DFT results

Ti3NbGe5Si3 (P2); GGA-PBEsol; density of states N(E) averaged over approximately EF ± 0.4 eV 0.310 states/eV per atom
CaTi2In2Ga2 (Imm2); HSE; heat of formation -0.34 eV atom⁻¹
ordered Sc₃SiTe₁.₅Se₀.₅ (P1̄), neutral Se antisite on the Te site (site 1 of 2), 36-atom cell; r²SCAN; density of states N(E) averaged over approximately EF ± 0.4 eV 0.365 states/eV per atom
Mo₃NiB₃ (Cmcm), substitutional Ta on the Mo site (15-fold site), 1 in 18; HSE; substitution energy E_sub -0.83 eV
YbCuSb (P6₃/mmc), substitutional Zn on the Cu site, 1 in 8; GGA-PBEsol (remark: doubtful: the average over energy may be far from the value at the Fermi level itself, and can even change the other way); density of states N(E) averaged over approximately EF ± 0.4 eV 2.878 states/eV per atom
Sn₅GeSe₆ (C2/m), (010) surface, 12.5 Å film; HSE12s (remark: doubtful: it includes the strain energy of another functional's geometry); surface energy γ 0.10 J/m^2
LiN₃ (lithium azide) (C2/m); r2SCAN+D3(BJ); computed electronic band gap 4.08 eV
Fe₅Ge₃ (P6₃/mcm), substitutional In on the Ge site, 1 in 12; HSEsol (remark: doubtful: the cells may be in different spin or electronic states, so their differences needn't come from the stated change); density of states N(E) averaged over approximately EF ± 0.4 eV 0.278 states/eV per atom; near-EF spin polarization -11.53 %; M_tot per cell 55.3 Bohr magnetons; highest spin magnetic moment among all atomic sites 3.222 Bohr magnetons
Bi₂O₂Se (bismuth oxyselenide) (I4/mmm), substitutional Zn on the Bi site, 1 in 10; GGA-PBEsol; highest spin magnetic moment among all atomic sites 0.172 Bohr magnetons
full-Heusler MnCo₂Si; r2SCAN+rVV10; density of states N(E) averaged over approximately EF ± 0.4 eV 0.303 states/eV per atom; highest spin magnetic moment among all atomic sites 3.135 Bohr magnetons [experiment: ordered moment 3.57 μB (Heusler, for Mn)]
Ti₂VGe₂ (P4/mbm); r2SCAN+D3(BJ)-ATM (remark: doubtful: it includes the strain energy of another functional's geometry); heat of formation -0.63 eV atom⁻¹
WB4 (P63/mmc), neutral H interstitial, 40-atom cell, W-rich; SevenNet-0 (machine-learned potential); ΔEf 1.11 eV
TiCoPtGa, thin (100)-oriented layer, about 10 Å thick, with Pb for the outermost Ga; BEEF-vdW; density of states N(E) averaged over approximately EF ± 0.2 eV 0.843 states/eV per atom
Zr2TiRuN4 (P21/m), neutral Zr vacancy (site 2 of 2), 32-atom cell; r²SCAN; density of states N(E) averaged over approximately EF ± 0.4 eV 0.246 states/eV per atom
VWGeSi₃ (P4mm), substitutional As on the Ge site, 1 in 4; r2SCAN+rVV10; density of states N(E) averaged over approximately EF ± 0.4 eV 0.283 states/eV per atom
CoPt₂Al (P4/mmm); r²SCAN; density of states N(E) averaged over approximately EF ± 0.4 eV 0.389 states/eV per atom; near-EF spin polarization -46.01 %; highest spin magnetic moment among all atomic sites 1.941 Bohr magnetons
CaNi₂O₅ (Pmmn), (100) surface, 8.9 Å film; r2SCAN+rVV10; conduction band minimum below the vacuum level 4.28 eV
Co₄Ga₃Ge (P4/mmm), (110) surface, 8.0 Å film; r²SCAN (remark: doubtful); surface energy γ 1.38 J/m^2
Au6InBi5 (R32); vdW-DF-cx (remark: doubtful: it includes the strain energy of another functional's geometry); E_mix (ref. AuBi and AuIn, both P63/mmc) 6.886 meV per atom
Ti₅Pd (Cmmm), substitutional W on the Ti site (site 3 of 3), 2.22% W; DFT-LDA; density of states N(E) averaged over approximately EF ± 0.4 eV 1.453 states/eV per atom
CsAuTe (Pmma), neutral Au antisite on the Cs site, 24-atom cell; HSE; computed maximum gap around the Fermi energy 2.193 eV; computed E_gap (HOMO-LUMO) 2.193 eV
Y₂FeCo₃ (P6₃/mmc), (101̄0) surface, 13.2 Å film; GGA-PBEsol; surface energy γ 1.57 J/m^2
Mo₃S₂SeTe₃ (Cm), 2D slab, 1 layer; r2SCAN+rVV10 (remark: doubtful); ionization potential (IP) 5.63 eV
CoPt (P4/nmm), (100) surface, 10.7 Å film; r²SCAN; density of states N(E) averaged over approximately EF ± 0.2 eV 0.853 states/eV per atom; near-EF spin polarization -54.96 %; highest spin magnetic moment among all atomic sites 2.219 Bohr magnetons
ordered Cs₀.₅K₀.₅InI₂ (P2/m), neutral I monovacancy (next to 1 Cs, 3 In and 2 K), 32-atom cell, from the pure elements; r²SCAN; ΔEf 2.97 eV
ordered Hf₀.₅Ti₀.₅TaSe₄ (Cm); rVV10; density of states N(E) averaged over approximately EF ± 0.4 eV 0.436 states/eV per atom
Pb5SnTe6 (C2/m), (010) surface, 13.6 Å film; WC; computed minimum vertical band gap 0.783 eV
In₂GaTeSe₂, neutral In monovacancy (site 1 of 4) in a sheet, 36-atom cell; r2SCAN+rVV10; M_tot per cell 1 Bohr magnetons; highest spin magnetic moment among all atomic sites 0.210 Bohr magnetons
CrRh₂ (P6̄2m), (101̄0) surface, 18.4 Å film; MACE-MPA-0 (machine-learned potential); surface energy γ 2.14 J/m^2
NiAu3 (C2/m); HSE12s; density of states N(E) averaged over approximately EF ± 0.4 eV 0.321 states/eV per atom
Y₂SSeH₂ (P3̄m1); WC; hole effective mass (harmonic mean over directions) 0.220 m0
K₆O₂Se (P3̄1m); HSE; a-axis lattice constant 6.973 Å; cell length c 6.906 Å; mass per unit volume 1.974 g cm⁻³; mean nearest-neighbor separation 2.685 Å; minimum nearest-neighbour distance 2.604 Å